Computed values

Compound, Space group, System, Method, Remark, Result
tetragonal Cd1 Pd5 Sb1, "P4/mmm, No. 123", in the unit cell of Pd5InSb, PBEsol, -, DOS within ~0.2 eV of EF 0.368 states/eV per atom
tetragonal K3 Se4 Ta1, "I-42m, No. 121", -, HSE06, -, calculated band-gap energy 3.32 eV
LiHfPtGa, F-43m, -, r²SCAN, -, strong optical absorption onset E_onset at 10 μm⁻¹ 2.287 eV; reflectance at 589 nm 46.35 %; refractive index at 589 nm 5.266
triclinic C3 Se8, "P-1, No. 2", pressurized to 1.5 GPa, rev-vdW-DF2, -, average volume per atom 21.4 Å³/atom
tetragonal Au2 Ni1 Pd4 Pt1, "I4/mmm, No. 139", -, r²SCAN+rVV10, -, DOS within ~0.2 eV of EF 0.930 states/eV per atom; DOS spin polarization near EF -40.32 %; maximum local spin moment 1.116 μB
hexagonal Re3 Se2 Te4, "P-6m2, No. 187", -, HSE06, doubtful: it includes the strain energy of another functional's geometry, formation energy 0.06 eV atom⁻¹
tetragonal Cu2 O6 Sn3 Zn1, "P4mm, No. 99", in the unit cell of Cd2Sn3ZnO6, HSE06, -, calculated band-gap energy 0.00 eV
orthorhombic Co5 Ir1 Mo2, "Amm2, No. 38", -, r²SCAN, -, DOS within ~0.2 eV of EF 0.577 states/eV per atom; DOS spin polarization near EF 17.15 %; maximum local spin moment 1.144 μB
Mn3Fe2Co2, R3m, -, PBEsol, -, DOS within ~0.2 eV of EF 1.480 states/eV per atom
orthorhombic Si3 Sr2, "Cmcm, No. 63", "biaxial ε∥ = +2.4%, (001) plane", PBEsol, -, DOS within ~0.2 eV of EF 0.479 states/eV per atom; E_strain 7.828 meV atom⁻¹; mean in-plane stress σ∥ (positive = tensile) 2.226 GPa
trigonal Al1 B5 N6, "P3m1, No. 156", pressurized to 6 GPa, PBEsol, -, static dielectric constant 7.9
cubic Ba2 Bi1 O6 Sc1, "Fm-3m, No. 225", -, r²SCAN, -, formation energy -2.71 eV atom⁻¹